Simulation summary

Ca₂As₂O₇ (dicalcium diarsenate) (space group Imma); r²SCAN; density ρ 4.75 g cm⁻³; decomposition energy ΔEd (compound minus competing phases) 115 meV/atom; cohesive energy per atom 4.87 eV per atom
Ba₄P₂S (space group I4̄2d); HSE06; calculated VBM–CBM gap 1.90 eV
half-Heusler ScPdBi (space group F-43m), (100) surface; r²SCAN (remark: may be polar); γ_surf 1.19 J/m2
PtFe₂MnB₂ (space group I4₁md); r²SCAN; G 99 GPa; E 256 GPa
InCdSbTe (space group R3m); HSE06; calculated VBM–CBM gap 0.82 eV
HfNi₃O₅ (space group P2₁/c); r2SCAN+U; density ρ 7.71 g cm⁻³; decomposition energy ΔEd (compound minus competing phases) 38 meV/atom
Ga₄Fe₂Mg₃Te₁₂ (space group I4̄2m); r2SCAN+rVV10; B0 32 GPa
WHfO₄ (space group P1̄); r2SCAN+U (remark: the magnetic order is undecided); maximum on-site magnetic moment 0.95 μ_B; saturation magnetization 0.29 T; energy advantage of parallel spin alignment over the best alternative arrangement 0.0 meV per magnetic atom
AlGaTh (space group P6̄m2); r²SCAN; mean atomic volume 22.7 Å^3/atom
Tc₂VO₆ (space group P4₂/mnm); r2SCAN+U; maximal altermagnetic spin-splitting energy 0.23 eV; avg. altermagnetic splitting ΔE_avg 0.031 eV; energy gain of the most stable altermagnetic configuration over the lowest non-altermagnetic one 0.8 meV per magnetic atom
Cr₂Mg₂S₅ (space group C2/m); r2SCAN+rVV10; mean atomic volume 17.8 Å^3/atom
Nb5MoBiSb (space group Pmm2), (012) surface; r²SCAN; γ_surf 2.07 J/m2
Nb4CrC4 (space group I4/m), (130) surface; r²SCAN; γ_surf 2.03 J/m2
Mo₂Cu₂S₅ (space group P2₁); r2SCAN+rVV10; density ρ 4.94 g cm⁻³; decomposition energy ΔEd (compound minus competing phases) 36 meV/atom; cohesive energy per atom 4.66 eV per atom
LuNiO₃ (lutetium nickelate) (space group Cmc2₁); r²SCAN; density ρ 8.15 g cm⁻³; decomposition energy ΔEd (compound minus competing phases) 99 meV/atom; cohesive energy per atom 5.90 eV per atom
Al₂RhFe (space group I4/mmm); r²SCAN; density ρ 6.81 g cm⁻³; decomposition energy ΔEd (compound minus competing phases) 30 meV/atom; cohesive energy per atom 5.00 eV per atom; DOS(EF) 0.23 per eV per atom
Mn₃Li (space group Fm3̄m); r²SCAN; G 52 GPa; E 119 GPa
cubic perovskite BaCrO3 (space group Pm-3m); r²SCAN; density ρ 6.58 g cm⁻³; decomposition energy ΔEd (compound minus competing phases) 117 meV/atom; cohesive energy per atom 5.39 eV per atom; DOS(EF) 0.54 per eV per atom
Sn₇Cd₂Mg₁₀Sr₂ (space group I4mm); r²SCAN; calculated VBM–CBM gap 0.00 eV
CrScFeYN₄ (space group P2₁2₁2); r²SCAN; mean atomic volume 11.1 Å^3/atom
MnTiH (space group Pmma), (211) surface plane; r²SCAN; work function φ 4.09 eV
TaMo2C2 (space group P21/c); r²SCAN; calculated VBM–CBM gap 0.00 eV
BeLu₂O₄ (space group Fddd); r²SCAN; density ρ 8.63 g cm⁻³; decomposition energy ΔEd (compound minus competing phases) 146 meV/atom; cohesive energy per atom 6.87 eV per atom
Sc₂Sr₂O₅ (space group Immm); r²SCAN; enthalpy of formation -3.35 eV per atom